First-principles data

We ran r2SCAN+rVV10 on P42/nmc HfO2(100) on P42/mnm MgF2(110) and found that its work of separation is 1.08 J/m², its shortest distance across is 2.03 Å and its interface dipole is -1.78 eV. When a Cmcm V2B3(010)/C2/m Sr2Ru3O10(110) stack is calculated with r2SCAN+rVV10, the work of separation is 5.44 J/m², the shortest distance across is 1.69 Å and the contact potential is -1.13 eV.